DFT results

| Crystal | Symmetry | Theory | Result |
|---|---|---|---|
| TaS2 | R-3m | LDA | DOS within ~0.2 eV of E$_{F}$ 0.468 states/eV per atom; average band velocity magnitude at E$_{F}$ 5.500 10⁵ m/s |
| MnWB$_{2}$ | Amm2, No. 38 | PET-OMat-S (machine-learned potential) | min. optical phonon freq. at Γ (imag. as negative) 202.0 cm⁻¹ |